Computed values

We ran HSE06 + spin-orbit coupling on p-type conduction in Bi1 F7 Ga2 O1 (space group Imm2) and found that its Seebeck coefficient (1e+18 cm⁻³ doping, 600 K) is 786 μV/K, its Seebeck coefficient (1e+19 cm⁻³ doping, 600 K) is 588 μV/K, its Seebeck coefficient (1e+20 cm⁻³ doping, 600 K) is 390 μV/K and its Seebeck coefficient (1e+21 cm⁻³ doping, 600 K) is 190 μV/K.

We ran r²SCAN+U on Fe2 O5 Pd1 (space group C2/c) (at 300 K) and found that its phonon frequency below which 50% of the heat is carried for a grain size of 100 nm is 97 cm-1 and its phonon frequency below which 90% of the heat is carried for a grain size of 100 nm is 240 cm-1.

When KAlAs2O7 (space group P-1) is calculated with DFT (r2SCAN), the centroid of the K-projected phonon DOS is 110 cm-1, the centroid of the Al-projected phonon DOS is 401 cm-1, the centroid of the As-projected phonon DOS is 337 cm-1 and the centroid of the O-projected phonon DOS is 485 cm-1.

We ran r²SCAN+rVV10 on Hg3CdSe4 (space group Pmn21) and found that its distance between the nearest cadmium and selenium atoms is 2.64 Å and its distance between the nearest mercury and selenium atoms is 2.66 Å.